First-principles data

Compound; Space group; Case; Method; Remark; Result
CH3C(O)CHC(CH2)O on the Sc/Si-terminated ScSi(010) surface (c < a < b setting); -; -; r2SCAN+rVV10//rev-vdW-DF2; "the same calculation in rev-vdW-DF2 missed its lab check; the program warned about an electronic state"; ΔEf (vs. CH4(g), H2O(g), H2(g)) 2.62 eV
bulk GaAs (F-43m) in which 3.7% of the arsenic sites are occupied by selenium (impurity density 8.1×10²⁰ cm⁻³); -; periodically repeated neutral dopants, lattice constants fixed at the undoped r2SCAN values, no SOC; HSE06 on r2SCAN geometries; "not checked against measurements; the Fermi level is uncertain; the sampled k-points may miss some valleys"; EF − E_CBM 0.867 eV
amorphous phase of In-Ga-Zn-O with 2:1:3 cation stoichiometry; -; "O atom (bonded to 1 In and 3 Zn; 2.84 Å from the defect) at an O vacancy holding one H (charge +1; as H on metal; the missing O was bonded to 2 In and 1 Zn; nearest metals Zn at 1.8 Å, In at 2.0 Å, In at 2.3 Å, In at 3.3 Å and Zn at 3.5 Å)"; LAK on r2SCAN geometries; "such values missed their lab check; a learned potential made the glass"; ¹⁷O quadrupolar coupling constant C_Q -2.04 MHz
NH2O⁻-induced Si–C bond scission in Si(OSiH3)3–CH3 (low-k OSG cluster model) in aqueous solution; -; 1 M etchant, 3 more waters treated explicitly, associative channel; ωB97M-V/SMD//B3LYP-D4; this method missed its lab check; product-complex free energy at 25 °C, referenced to the free reactants -93.6 kJ/mol
near-interface H_i at the GaN(0001)/Al2O3 interface; -; within GaN at 2.5 Å from interface 1, formed by its Ga face (0001) and Al2O3, bonding changes from 1 N at charge +1 to 2 Ga at charge -1; HSE06; "one site in one model; one charge is only metastable; its depth differs with its charge; this method missed its lab check"; "(+1/0) charge transition level above the VBM of GaN 4.34 eV; Ec − E(+1/0), GaN -1.13 eV; ε(+1/0) − E_VBM, a-Al2O3 4.74 eV; Ec − E(+1/0), amorphous Al2O3 0.70 eV"
an interstitial N2 molecule in amorphous InGaZnO4 of low density (5.24 g/cm³); -; at a site beside a void where it rests at charge 0 as an N2 molecule, with N bonded to no metal, and N bonded to In at 2.61 Å, Fermi level at the conduction band minimum, against N2 gas; HSE06 (relaxed in HSE06); "a learned potential made the glass; not checked against measurements; without dispersion; one site in one model"; formation energy of the defect in the 0 charge state 0.23 eV
bare Mo(110) slab; -; Cl atom (bonded to 3 Mo of the surface) of reacted SiMe3Cl (split into C3H9Si (on Mo) and Cl (on Mo)), surface concentration Γ = 0.89 nm⁻²; RPBE ΔSCF on r2SCAN+rVV10 geometries; "not checked against measurements; other products may be lower"; core-level Cl 2p3/2 binding-energy shift (relative to Cl bonded to Si in gaseous SiMe3Cl, after adding the adsorbate-free surface's work function) -1.36 eV
CF3 adsorbed on a free monolayer of MoS2; -; coverage 0.72 per nm², intact; r2SCAN+rVV10; -; "adsorbate net charge from Bader analysis -0.02 e; VL shift upon adsorption 0.05 eV; adsorbate magnetic moment, Hirshfeld spin analysis, magnitude 0.89 Bohr magnetons"
gas-phase dissociative ionization e⁻ + Ru(EtCp)Et(CO) → Ru(EtCp)Et + CO⁺ + 2 e⁻; -; -; ωB97M-V//ωB97X-D3(BJ); not checked against measurements; thermodynamic threshold (T = 0 K) 16.25 eV
the gas-phase reaction Sn(GeH3)Cl3 → SnCl3 + GeH3; -; -; ωB97M-V//PBE0-D3(BJ); -; "bond dissociation enthalpy, ΔH_298 253.0 kJ/mol; reaction Gibbs free energy at 298 K and 1 bar 204 kJ/mol; reaction Gibbs free energy at 500 K and 1 bar 169 kJ/mol; reaction Gibbs free energy at 700 K and 1 bar 134 kJ/mol"
an adlayer of SiCl on Ni/Si-terminated NiSi(111); -; 1.16 nm² cell; optB88-vdW//rev-vdW-DF2; "not checked against measurements; at best metastable in rev-vdW-DF2"; average formation energy ΔE_form per adsorbed species at 10.4 adsorbates/nm², with gaseous SiH4, HCl and H2 as references -0.87 eV
CuAl; C2/m, #12; (110) facet, outer planes as cut: Cu/Cu/Al/Cu at depths of 0.0/0.4/0.6/1.0 Å, axes: 12.1 × 4.1 × 6.9 Å; r2SCAN+rVV10//rev-vdW-DF2; not checked against measurements; surface formation energy (at mid-range chemical potentials) 2.1 J/m²
TaSi2; P6_222, #180; silicon atoms randomly occupying tantalum lattice sites, Ta-site fraction 37%, overall site fraction 12.2/100; PBEsol; the lattice partly rebuilt itself on relaxing; "mass per unit volume 6.81 g cm⁻³; volume change relative to the perfect crystal with the same number of lattice sites (uncertainty at least 0.5 percentage points) 2.9 %"
the gas-phase ligand exchange TaF5 + SiH2Cl2 → TaClF4 + SiH2ClF; -; -; ωB97X-D3(BJ); -; "Ta–F interatomic distance for the bond that reacts in the first reactant 1.85 Å; Mayer bond index for the Ta-F bond that reacts in the first reactant 1.07; Ta Hirshfeld charge (first reactant) 1.04 e; Si–Cl bond length (reacting bond, second reactant) 2.04 Å; Mayer bond order of the reacting Si-Cl bond in the second reactant 1.18; Hirshfeld charge on Si in the second reactant 0.35 e"
unpassivated clean GaN(11-20) surface; -; "reaction Mg(C5H5)2(g) → MgC5H5* + C5H5* (dissociative adsorption; MgC5H5 goes to the Ga atom and C5H5 to the N atom) at two bonded surface atoms (bare Ga and bare N), surface cell area 1.14 nm²"; rev-vdW-DF2//r2SCAN+rVV10; "r2SCAN+rVV10 missed its lab check on barriers; a higher saddle may lie on the way; a lower path may exist; crowded by its periodic images; one fragment hasn't reached its own site; the saddle covers only a later part of the step; the saddle covers only part of the step"; "activation energy from the start of the reaction path 1.11 eV; transition-state energy relative to the separated reactants -0.39 eV; reverse barrier height Eb,rev 0.82 eV; overall energy barrier (largest rise from any state to a later one) 1.11 eV"
AlAs; -; Mo substitutional on Al, defect conc. 1E20/cm3, q = +1, 2 unpaired e⁻, excl. free-carrier scattering; HSE06 (partly with r2SCAN force constants) + T-matrix and Boltzmann transport; "the same calculation in r2SCAN missed its lab check on dopants that give free carriers; the defect's scattering is probably a little low; leaves out scattering by the defect's spin or reorientation"; "phonon thermal conductivity degradation (T = 300 K) 60 %; 1/κ_defective − 1/κ_pristine at 300 K 15 m K/kW"
gaseous HfH2F2; -; name: difluorodihydridohafnium; ωB97M-V//ωB97X-D3(BJ); -; "H 1s character of the vertically ionized orbital 68 %; Hf 5d character of the vertically ionized orbital 24 %; ionized-orbital character not attributable to occupied free-atom shells (vertical ionization) 5 %; root-mean-square radius of the orbital emptied on vertical ionisation 1.7 Å"
(101)-oriented α-cristobalite SiO2 with a single-silanol surface concentration of 4.9 × 10¹⁴ cm⁻²; -; "C atom (in C3H8ClOSi; bonded to 2 H and 2 C) of the adsorbed product of the step O-Si(nPr)Cl2* + H2O → O-Si(nPr)Cl(OH)* + HCl (earlier: Si(nPr)Cl3 binds at O-H and loses Cl as HCl), surface concentration Γ = 0.61 nm⁻²"; r2SCAN on r2SCAN+rVV10 geometries; the product may have lower forms; "Bader charge on C in the ground state 0.09 e; C Bader charge (core-hole state, incl. hole charge) -1.02 e; number of electrons gained by the adsorbate on core-hole formation from Bader analysis, which overestimates the charge transfer 0.06"
8-cation-layer free-standing (10-10) slab of hexagonal wurtzite AlN (P63mc); -; clean surface; r2SCAN+rVV10; not checked against measurements; "⟨q_Bader⟩ of cations in cation layer 1 (surface layer = 1, average of both faces) 2.38 e; ⟨q_Bader⟩ of cations in cation layer 2 (surface layer = 1, average of both faces) 2.41 e; ⟨q_Bader⟩ of cations in cation layer 3 (surface layer = 1, average of both faces) 2.42 e; ⟨q_Bader⟩ of cations in cation layer 4 (surface layer = 1, average of both faces) 2.42 e"
AlH* on Al-terminated Al3Ta(110); -; -; r2SCAN+rVV10//rev-vdW-DF2; the same calculation in rev-vdW-DF2 missed its lab check; energy of formation from Al(s) and H2(g) 0.55 eV
Si; -; Se-vacancy complex, total spin moment of 1 μB in the +1 charge state and 2 μB in the 0 charge state; r2SCAN + one-dimensional multiphonon theory with HSE06 coupling; "the spin is unsure; the carrier changes its orbital on the way; from an extrapolated curve; such values missed their lab check badly, and real capture can be far faster"; σp(T = 300 K) for direct multiphonon capture of a hole at a defect of charge 0 4.3e-15 cm²
dissociation step *Co(CH2CCH2)(CO)2 → *Co(CO)2 + *CH2CCH2 on the (0001) facet of Co; -; -; RPBE//rev-vdW-DF2; "this method puts whole depositions too far uphill; the program warned about an electronic state"; reaction energy with each species adsorbed separately -0.09 eV
Mo in place of one Pt atom 1.0 Å below the Si-terminated PtSi(011) surface; -; axes b < a < c; rev-vdW-DF2; this method missed its lab check on pure metals; "substitution energy of Mo for Pt relative to bulk Mo and bulk Pt 1.42 eV; E_seg (vs. equivalent site 4.0 Å deep, negative when this site is preferred) 0.54 eV"
ZnO (P63mc) at a doping level of 2.6×10²¹ cm⁻³ (6.25% substitution of O by F); -; periodically repeated neutral dopants, lattice constants fixed at the undoped r2SCAN values, no SOC; LAK on r2SCAN geometries; not checked against measurements; EF − E_CBM 1.693 eV
AlSb; F-43m, #216; glide on (111) with slip vector 1/2[1-10], shuffle set, free-hole concentration of 10×10²⁰ cm⁻³; PBEsol on r2SCAN geometries; not checked against measurements; unstable stacking energy, atoms relaxed only perpendicular to the fault plane 750 mJ/m²
the intermediate in the aqueous cleavage of the Si-H bond of Si(OSiH3)2(SiH3)-H (a cluster model of silicon's native oxide) by HF; -; "3 further explicit waters, etchant at 1 mol/L, associative path; at this point: adduct"; ωB97M-V/SMD//B3LYP-D4; -; "WBI(Si–H_leaving) 0.84; IAO-derived charge of the silicon center 1.25 e; q_IAO(leaving H) -0.21 e; WBI of the newly formed Si–F bond 0.44"
the gas-phase dissociation SiH2Cl → SiH2 + Cl; -; -; PBE0-D3(BJ)//ωB97X-D3(BJ); not checked against measurements; BDE at 0 K 3.88 eV
gas-phase dissociative ionization e⁻ + GaCl(OiPr) → GaCl⁺ + OiPr + 2 e⁻; -; -; CCSD(T)//ωB97X-D3(BJ); not checked against measurements; thermodynamic threshold (T = 0 K) 11.56 eV
Al2Lu; Fd-3m, #227; -; PBEsol + defect scattering theory; not checked against measurements; "off-stoichiometry residual resistivity coefficient per at.% Al excess, for Al atoms occupying Lu sites at low defect concentration 21.7 μΩ·cm; off-stoichiometry residual resistivity coefficient per at.% Lu excess, for Lu atoms occupying Al sites at low defect concentration 36.8 μΩ·cm"
reaction cyclo[C(CH3)CH2CH2CHCH]* → MeCpH* + H* on Ir(211); -; MeCpH: 1-methylcyclopentadiene; rev-vdW-DF2; not checked against measurements; reaction energy with each species adsorbed separately -0.83 eV
AlOF (amorphous); -; ligand transfer F* + AlCl(CH3)2 → Cl* + AlF(CH3)2, which hands Cl to a top Al atom (originally bonded to 4 F and 2 O), surface unit cell of 1.39 nm²; ωB97M-V//r2SCAN+rVV10; "r2SCAN+rVV10 missed its lab check on barriers; a higher saddle may lie on the way; a lower path may exist; one site of one small amorphous model; the barrier may be largely the molecule's release from another site; the starting site has a lower form"; "Ea from the adsorbed state 1.68 eV; transition-state energy relative to the separated reactants 0.00 eV; reverse reaction barrier with the products still adsorbed 1.96 eV; overall barrier height with desorption, max(Ej − Ei) for state j after state i 2.17 eV"
reaction 49/6 NiAl(s) + Ni(tmeda)Cl2(g) → 11/6 Ni5Al3(s) + 2 AlN(s) + 2 C(s) + 1/3 [AlCl3]2(g) + 4 CH4(g); -; tmeda: tetramethylethylenediamine; rev-vdW-DF2; this method missed its lab check, putting depositions too far uphill; "electronic reaction energy ΔEr -7.68 eV; Gibbs free energy change at 200 °C for gaseous reactants and products each at 1 bar -10.17 eV; Gibbs free energy change at 300 °C for gaseous reactants and products each at 1 bar -10.60 eV; Gibbs free energy change at 400 °C for gaseous reactants and products each at 1 bar -11.02 eV"